* PbSi<sub>2</sub>C<sub>3</sub> (space group P3m1), neutral C vacancy (site 3 of 6), 36-atom host supercell, chemical potentials taken from the elemental phases: rSCAN (remark: doubtful: it includes the strain energy of another functional's geometry) energy of formation -1.34 eV
* tantalum niobium nitride (TaNbN) (space group P-3m1): DFT-r2SCAN DOS within ~0.2 eV of E<sub>F</sub> 0.428 states/eV per atom
* ordered Al<sub>0.5</sub>In<sub>1.5</sub>Cu (space group Fmm2): DFT-r2SCAN DOS within ~0.4 eV of E<sub>F</sub> 0.344 states/eV per atom, E<sub>mix</sub> (ref. Al<sub>2</sub>Cu and In<sub>2</sub>Cu, both I4/mcm) 60.98 meV atom⁻¹
* thorium iridium germanide (ThIr<sub>2</sub>Ge<sub>2</sub>) (space group Cmme), Sn substitutional on Ge (5-fold site), 1-in-12 replacement: rMS-RPBEl DOS within ~0.4 eV of E<sub>F</sub> 0.498 states/eV per atom
* BSeS (space group P-1), Sb substitutional on Se, 1-in-12 replacement: HSE12s computed width of the largest electronic gap close to E<sub>F</sub> 1.146 eV, computed E<sub>LUMO</sub> − E<sub>HOMO</sub> 1.146 eV, total spin moment m<sub>s</sub> of the cell 1 μB, maximum local spin moment 0.189 μB
* MoSi<sub>5</sub>C<sub>6</sub> (space group P3m1), Sb substitutional on Si (site 4 of 5), 1-in-20 replacement: GFN1-xTB (tight binding) DOS within ~0.4 eV of E<sub>F</sub> 0.197 states/eV per atom
* Pd2CuIn4 (space group R-3m): DFT-HSE06 DOS within ~0.4 eV of E<sub>F</sub> 0.371 states/eV per atom
* ordered Ta<sub>0.75</sub>Nb<sub>1.25</sub>C (space group P3m1), W substitutional on Ta (site 1 of 3), 1-in-12 replacement: DFT-HSE06 DOS within ~0.4 eV of E<sub>F</sub> 0.256 states/eV per atom
* ZrTa3Ir4Si4 (space group Pm), neutral Ir vacancy (site 3 of 4), 24-atom cell: DFT-r2SCAN DOS within ~0.4 eV of E<sub>F</sub> 0.403 states/eV per atom
* Mg<sub>4</sub>Ag<sub>2</sub>Cu intermetallic (space group R-3m), neutral Ag vacancy, 28-atom host supercell, chemical potentials taken from the elemental phases: AM05 (remark: doubtful: it includes the strain energy of another functional's geometry) energy of formation 0.84 eV
* Mo<sub>2</sub>ZrSiC<sub>4</sub> (space group P3m1): DFT-HSE06 DOS within ~0.4 eV of E<sub>F</sub> 0.256 states/eV per atom
* CoRu<sub>5</sub>Ni<sub>6</sub>Cu<sub>3</sub> intermetallic (space group P31m): DFT-PBEsol calculated density 10.45 g/cm3, average nearest-neighbor distance ⟨d<sub>NN</sub>⟩ 2.498 angstrom, lattice parameter along the a axis 4.482 angstrom, c lattice constant 10.11 angstrom, mean bond length at the Co site for 12-fold coordination 2.551 angstrom, mean bond length at the Ru site for 12-fold coordination 2.563 angstrom
* strontium copper titanium hydride (SrCuTiH<sub>6</sub>) (space group F-43m), neutral Ti-on-Sr antisite, 36 atoms/cell: DFT-PBEsol DOS within ~0.4 eV of E<sub>F</sub> 0.317 states/eV per atom, spin polarisation in the vicinity of the Fermi level 34.93 %, total spin moment m<sub>s</sub> of the cell 6.019 μB, maximum local spin moment 1.854 μB
* W<sub>5</sub>Ag<sub>2</sub> intermetallic (space group C2/m), (100) face, slab thickness = 9.2 Å: WC electron work function 4.49 eV
* ordered In<sub>0.125</sub>Ga<sub>0.75</sub>Al<sub>0.125</sub>N (space group P3m1), neutral Ga vacancy (site 1 of 6), 48-atom host supercell, chemical potentials taken from the elemental phases: r2SCAN+D4 energy of formation 7.77 eV
* Mg4Cu2Zn (space group R-3m), (0001) surface, 14.1 Å film: DFT-HSE06 electron work function 3.39 eV
* TaIr<sub>2</sub>Ga intermetallic (space group I4/mmm), (100) face, slab thickness = 6.0 Å: DFT (LDA) (remark: doubtful: it includes the strain energy of another functional's geometry) surface energy σ 3.02 J/m²
* La2Y6Ge3Se5 (space group R-3m): PET-OMat-S (machine-learned potential) bulk modulus 65 GPa
* Sc<sub>4</sub>Pd<sub>2</sub>CuIn intermetallic (space group R-3m): DFT-PBEsol atomic volume 18.2 A^3/atom
* ScPd<sub>4</sub>Au intermetallic (space group Cmmm), (100) face, slab thickness = 6.0 Å: DFT-PBEsol DOS within ~0.2 eV of E<sub>F</sub> 0.514 states/eV per atom
* titanium platinum silicide (TiPtSi) (space group Pnma), Nb substitutional on Ti, 1-in-8 replacement: PET-MAD-S 1.6 (machine-learned potential) energy of substitution 0.57 eV
* TaMo intermetallic (space group Pmmm), (001) face, slab thickness = 11.4 Å: DFT-HSE06 (remark: doubtful: it includes the strain energy of another functional's geometry) surface energy σ 2.89 J/m²
* Y<sub>6</sub>Se<sub>2</sub>S<sub>3</sub> (space group C2/m), Lu substitutional on Y (next to 6 S), 1-in-18 replacement: DFT-HSE06 energy of substitution 0.44 eV
* NiF4 (space group P-1): r2SCAN+rVV10 lattice parameter along the a axis 3.048 angstrom, lattice constant b 3.050 angstrom, c lattice constant 7.709 angstrom
* Sn3GeSi9C (space group Cm): DFT-PBEsol atomic volume 20.9 A^3/atom
* Mg<sub>2</sub>In<sub>9</sub>Sn intermetallic (space group P4/mmm), neutral In vacancy (site 4 of 4), 24-atom host supercell, chemical potentials taken from the elemental phases: DFT-r2SCAN energy of formation 0.34 eV
* ordered MoS<sub>0.5</sub>Te<sub>1.5</sub> (space group P-6m2), neutral interstitial S, 48 atoms/cell: GAM (remark: doubtful) total spin moment m<sub>s</sub> of the cell 0.367 μB, maximum local spin moment 0.112 μB
* Mo<sub>12</sub>Ir<sub>2</sub>PtAl intermetallic (space group Pmm2), neutral Mo vacancy (next to 2 Ir, 10 Mo and 2 Pt), 32-atom host supercell, chemical potentials taken from the elemental phases: DFT-HSE06 (remark: doubtful: it includes the strain energy of another functional's geometry) energy of formation 2.44 eV
* BeSrAsH (space group P3m1), neutral As vacancy, 36-atom host supercell, chemical potentials taken from the elemental phases: DFT-PBEsol (remark: doubtful) energy of formation 4.30 eV
* hafnium rhodium arsenide (HfRhAs) (space group P-62m): DFT-PBEsol C<sub>33</sub> 274.9 GPa, C<sub>44</sub> 95.01 GPa, isotropic Poisson ratio (VRH) 0.340, aggregate compressional wave velocity V<sub>P</sub> 4.841 km s⁻¹, polycrystalline transverse sound velocity 2.386 km s⁻¹, Debye temperature from elastic constants 316.8 K
* zirconium ruthenium oxide (Zr<sub>3</sub>RuO) (space group Cmcm): DFT-PBEsol (remark: without LO-TO splitting) highest-frequency Γ mode without LO–TO splitting 407 cm^-1
* Sr3Pt4Ga7 (space group P-1), Zn substituting for Pt (5-fold site), 1 in 8: DFT-HSE06 DOS within ~0.4 eV of E<sub>F</sub> 0.351 states/eV per atom